When a near-interfacial H_i defect in the SiO2-on-4H-SiC(11-20) structure (located 1.8 Å inside the amorphous SiO2 layer from interface 1, coordinated by 1 O at charge +1 and by 1 O at charge -1, Fermi level set to the 4H-SiC VBM, chemical potential from the H2 molecule) is calculated with DFT (r2SCAN) (remark: one site in one model; its rebonding leaves an atom further out short of a bond; the defect moves or rebonds away from this site; its depth differs with its charge; not checked against measurements), the defect formation energy in charge state +1 is -2.32 eV.
We ran r2SCAN on HSE06 geometries on the Y-Ga pair (Y_Hf–Ga_Hf) in HfZrO4 (HZO) [Pc] (polar orthorhombic phase, Hf and Zr in alternate (001) planes, charge -1, spin 1/2, about C1 symmetry, nucleus: Hf with 7 O at 2.05 to 2.24 Å, 3.64 Å from the atom with the most spin) (remark: a lower, rearranged state exists; the isotropic part lacks core polarization) and found that its isotropic hyperfine coupling constant of ¹⁷⁷Hf is -10.6 MHz and its dipolar ¹⁷⁷Hf hyperfine coupling constant T (A∥ = a_iso + 2T) is 0.24 MHz.
We ran HSE06-D3(BJ)//r2SCAN+rVV10 on the reaction O-H* + O-GaMe2* → (O)2GaMe* + CH4 (later ligand exchange; following O-H* + GaMe3 → O-GaMe2* + CH4; the grafted Ga is bonded to one O and one OH of the surface) on hydroxylated monoclinic HfO2 (-111) with terminal and bridging OH densities of 2.3 and 2.3 nm⁻² respectively (simulation cell of area 1.31 nm²) (remark: r2SCAN+rVV10 missed its lab check on barriers) and found that its activation energy E_a is 1.71 eV and its ΔE‡_rev (adsorbed products → TS) is 1.30 eV.
We ran RPBE on Pt_2 on F-terminated TiN(111), F filling every site of the next N layer (best structure found, including reacted configurations) (remark: the same calculation in r2SCAN+rVV10 missed its lab check; may include a change of the surface itself; it reacts with the surface, and a lower structure may well be missing; an idealized termination) and found that its energy gain per atom on clustering of isolated adatoms (positive if clustering is favorable) is 1.39 eV.
We ran HSE06 ΔSCF on r2SCAN geometries on the metal atom (of those within 4 Å) whose 1s level changes most at an O vacancy (charge +2) in amorphous In2O3 (remark: not checked against measurements; a learned potential made the glass; some sites aren't minima in HSE06; some sites include a lasting rearrangement of the glass) and found that its dispersion (1 s.d.) of indium 3d core-level shifts among the 29 such sites occupied by indium is 0.25 eV.
We ran PBE0-D4//rev-vdW-DF2 on the sublimation La2(C5H4Me)4(OiPr)2(s) → La2(C5H4Me)4(OiPr)2(g) (molecular crystal, SG P21/c, 2 f.u./primitive cell, hypothetical packing modeled on the Y analog) (remark: the same calculation in rev-vdW-DF2 missed its lab check on differences between like compounds) and found that its static energy of sublimation ΔE_sub, phonons and molecular vibrations excluded is 151.9 kJ mol⁻¹, its ΔH_subl at 298 K (est., static energy less 2RT) is 146.9 kJ mol⁻¹ and its change in D4 dispersion energy on sublimation (static, gas minus crystal) is 151.5 kJ mol⁻¹.
When the reaction Co(iPr-amd)2(g) + Si2H6(g) → CoSi2(s) + 4 CH3CCH(g) + 2 CH3CN(g) + 9 H2(g) + N2(g) (iPr-amd: N,N'-diisopropylacetamidinate) is calculated with ωB97M-V with measured sublimation enthalpies and rev-vdW-DF2's formation energy of the solid (remark: this method missed its lab check), the heat of reaction at 298 K (ΔH) is 9.18 eV.
We ran optB88-vdW//rev-vdW-DF2 on the reaction HfH(cyclo[CCHCHCHCH])Cp(NH)Cl* → HfH(cyclo[CCHCHCHCH])(NH)Cl* + (Cp)* on Hf/N-terminated HfN(100) (remark: this method puts whole depositions too far uphill) and found that its reaction energy E_rxn, non-interacting separate adsorbates is -0.02 eV.
We ran rev-vdW-DF2 on r2SCAN+rVV10 geometries on a single Mn atom on unsupported pristine trigonal-prismatic (1H) monolayer WSe2 at 4% equibiaxial tensile strain (remark: not checked against measurements; a trap on the path costs more to leave; assumes that the spin changes freely) and found that its through-sheet diffusion barrier from where the atom lands is 0.38 eV.
We ran r2SCAN on HSE06 geometries on the N-Mg pair (N_C–Mg_C) in cubic diamond (carbon) (charge +1, spin 1, about C3v symmetry, nucleus: C with 4 C at 1.53 to 1.54 Å, 3.7 Å from the atom with the most spin, mean of 6 alike) and found that its site spin magnetisation (Voronoi-cell integration) is 0.010 electrons.
We ran transition-state theory with Eckart tunneling on PW6B95-D3(BJ)//ωB97X-D3(BJ) on the gas-phase abstraction Cu(P(CH3)3)(acac) + OH → Cu(P(CH2)(CH3)2)(acac) + H2O (acac: acetylacetonate) (remark: not checked against measurements; in ωB97M-V at 300 °C it's limited by collisions, so only an upper bound; overstated, as the saddle lies below the reactants; the pair may be trapped as a complex) and found that its log10 of the bimolecular rate constant in cm³/(molecule·s) at 100 °C (high-pressure limit) is -9.3, its log10 of the bimolecular rate constant in cm³/(molecule·s) at 200 °C (high-pressure limit) is -9.2, its log10 of the bimolecular rate constant in cm³/(molecule·s) at 300 °C (high-pressure limit) is -9.2 and its log10 of the bimolecular rate constant in cm³/(molecule·s) at 400 °C (high-pressure limit) is -9.2.
We ran DFT (r2SCAN) on an O atom (bonded to 1 In and 2 Ga; 2.63 Å from the defect) at interstitial H (charge -1; as H on metal; nearest metals Ga at 1.5 Å, In at 2.7 Å, Ga at 2.8 Å, Ga at 3.5 Å and Ga at 3.6 Å) in amorphous InGaO_x (In/Ga = 1/2) (remark: not checked against measurements; a learned potential made the glass; usually not the lowest form at this charge; includes a lasting rearrangement of the glass; without the cell's charged background, about 0.2 eV higher per unit of positive charge; with the core hole its sign may differ) and found that its initial-state chemical shift of the O 1s binding energy from its mean in the defect-free film is -0.24 eV and its initial-state O 1s core-level binding energy shift relative to the same atom in the defect-free structure is 0.16 eV.
We ran PBEsol on HSE06 geometries on the N-Ge pair (N_O–Ge_La) in hexagonal lanthanum oxide [P-3m1] (charge +3, spin 1/2, on the O site with 4 La at a mean 2.39 Å, about C1 symmetry, nucleus: La with 7 O at 2.39 to 2.75 Å, 5.37 Å from the atom with the most spin) (remark: the isotropic part lacks core polarization) and found that its ¹³⁹La Fermi contact hyperfine coupling is 11.2 MHz and its b(¹³⁹La) (A∥ = a_iso + 2b) is 3.69 MHz.
We ran rev-vdW-DF2 on the reaction Al(EtCp)Cl2* → Al(EtCp)Cl* + Cl* on Al/Ru-terminated RuAl(110) and found that its TS Al···Cl distance (bond cleavage) is 2.77 Å, its modulus of the imaginary harmonic frequency of the transition structure on a rigid slab is 97 cm⁻¹, its net Bader charge of the adsorbate at the transition state is -0.44 e and its change in forward activation energy on including zero-point energy is -0.02 eV.
We ran r2SCAN+rVV10 on the band of the umbrella of CH3 bonded to C (mixed with the antisymmetric deformation of CH3 bonded to C; the higher in wavenumber of 2 such; one mode per cell) at the reacting site before the step Et* → CH2=CH2* + H* (earlier: Et is adsorbed alone) on pristine Mo(110) slab (simulation cell of 1.1 nm²) (remark: not checked against measurements) and found that its out-of-plane IR intensity per cell is 3.7 km/mol.
When the gas-phase ligand exchange MoO2(acac)2 + SiH2I2 → MoO2(acac)I + SiH2IOC(CH3)(CHC(CH3)(O)) (acac: acetylacetonate) is calculated with PBE0-D3(BJ)//ωB97X-D3(BJ) (remark: not checked against measurements), the enthalpy change of the reaction at 298 K is 15.0 kJ mol⁻¹.